We ran DFT (PBEsol) on aluminum-doped Hf₀.₅Zr₀.₅O₂ in the polar Pca2_1 phase, Al on 6.25% of cation sites with compensating V_O on 1.56% of O sites ((111) growth plane, 0% biaxial strain, disorder represented by a single quasi-random Hf₁₅Zr₁₅Al₂O₆₃ supercell) (remark: not checked against measurements) and found that its direction-averaged clamped-strain static permittivity is 26.8, its out-of-plane static dielectric constant at fixed strain is 28.3, its mean optical dielectric constant is 5.21, its static dielectric constant along the long a axis at fixed strain is 21.6, its strain-clamped static dielectric constant εbb is 27.1 and its polar-axis (c) static dielectric constant, strain-clamped is 31.5.
We ran optB88-vdW//r²SCAN+rVV10 on the reaction Ru(EtCp)2 → C14H17Ru* + H* (by C-H scission, on the surface's metal atoms; Ru(EtCp)2 = bis(ethylcyclopentadienyl)ruthenium) at a full inhibitor layer of trimethoxy(propyl)silane (bound by Si(nPr)(OMe)3 → SiC5H13O2* + CH3O*; 1.7 per nm²) on clean (100)-oriented TiN surface (surface cell area 1.78 nm²) (remark: not checked against measurements; other bonds change too) and found that its ΔEr for forming the adsorbed products from the non-interacting reactants is 1.37 eV.
When an adlayer of OH on Si-terminated PtSi(011) (axes b < a < c) (supercell area of 1.58 nm²) is calculated with r²SCAN+rVV10//rev-vdW-DF2 (remark: not checked against measurements; the surface itself rearranges; lies above a mixture of thinner and denser layers in rev-vdW-DF2; may be far too high, as forms that rebuild the surface were set aside), the E_f per adsorbate at 10.8 nm⁻² (average, referenced to H₂O(g) and H₂(g)) is -1.04 eV and the E_f per adsorbate at 12.0 nm⁻² (average, referenced to H₂O(g) and H₂(g)) is -0.97 eV.
When tetragonal SnO₂ (P42/mnm) with 6.25% of the Sn atoms replaced by P (1.7×10²¹ cm⁻³) (periodic dopants in the neutral charge state, lattice vectors of the r2SCAN-relaxed undoped host, spin-orbit effects omitted) is calculated with LAK on r²SCAN geometries (remark: not checked against measurements), the M_rms·V_cell for dopant scattering of electrons (q = 0.82 Å⁻¹, states 1.90 eV from Ec) is 14 eV Å³.